First-principles data

MnV3O2(OH)9·H2O (P1) | r2SCAN+U+rVV10 | formation energy -1.6 eV/atom
FeTe (No. 38) | DFT (r2SCAN) | formation energy 0.1 eV/atom
beta-GaS (P63/mmc) | r2SCAN+rVV10 | formation energy -0.8 eV/atom; vs measured: formation enthalpy -209.3 kJ/mol (298 K)
TaMo₄Sb₂ (No. 139), nonmagnetic calculation | DFT (r2SCAN) | formation energy 0.0 eV/atom